Calculated properties

Within WC, GeAs (I4mm) is found to have a D(E) averaged from about 0.4 eV below to about 0.4 eV above E$_F$ of 0.274 states/eV per atom.
Within DFT (PBEsol), ScHfN$_2$ (scandium hafnium nitride) (P4/mmm) is found to have a D(E) averaged from about 0.4 eV below to about 0.4 eV above E$_F$ of 0.212 states/eV per atom.
In2Al2N3P (R3m) was studied in WC, where its D(E) averaged from about 0.4 eV below to about 0.4 eV above E$_F$ equals 0.166 states/eV per atom.
Within rMS-RPBEl, HfVS$_4$ (hafnium vanadium sulfide) (P$\bar{3}$m1) is found to have a D(E) averaged from about 0.4 eV below to about 0.4 eV above E$_F$ of 0.369 states/eV per atom, a spin polarization around the Fermi energy of 85.89 % and a highest spin magnetic moment among all atomic sites of 1.309 μB.